Within r²SCAN+rVV10, an F atom (bonded to Cl, and to Hf of the surface; F-Cl 1.93 Å, F-surface Hf 2.20 Å) of intact adsorbed ClF3 on bare monoclinic HfO2(-111) (coverage 0.76 per nm²) (remark: at best metastable, as a reacted form is lower) is found to have a height relative to the topmost heavy atom of the surface before adsorption of 1.1 Å.

Within harmonic transition-state theory on optB88-vdW//rev-vdW-DF2, AlI3* → AlI2* + I* on Al/Cu-terminated η2-CuAl(001) (axes b < c < a) (remark: the same calculation in rev-vdW-DF2 missed its lab check on barriers) is found to have a log10 of the rate constant of the forward reaction in s⁻¹ at 200 °C of 11.4, a log10 of the rate constant of the forward reaction in s⁻¹ at 300 °C of 11.6, a log10 of the rate constant of the forward reaction in s⁻¹ at 400 °C of 11.8, a 300 °C reverse rate constant per site at unit coverages, log10(k/s⁻¹) of 10.8 and a log10 of the reaction probability per gas-surface collision at 300 °C of 0.0.

Y_Si in hexagonal tantalum disilicide (P6222, hexagonal) was studied in optB86b-vdW on r²SCAN geometries (remark: not checked against measurements), where its defect formation energy of dissolved Y, chemical potentials fixed by bulk Y and bulk Si equals 2.81 eV.

Within r²SCAN on HSE06 geometries, F_i-Mg_Si in 4H-carborundum (4H polytype, charge +1, spin 1, on the quasi-cubic site of Si, about Cs symmetry, nucleus: Mg with 1 F at 1.78 Å, 4 C at 2.03 to 2.23 Å and 3 Si at 2.55 to 2.58 Å, part of the defect, 2.12 Å from the atom with the most spin) (remark: the isotropic part lacks core polarization) is found to have an A_iso(²⁵Mg) of 2.99 MHz and an axial component b of the ²⁵Mg hyperfine tensor (A∥ = A_iso + 2b) of 1.66 MHz.